Computed values

- FrPbF3 in R3m: HSE06 with spin-orbit coupling HSE06 Rashba fraction of the VBM spin texture 100 %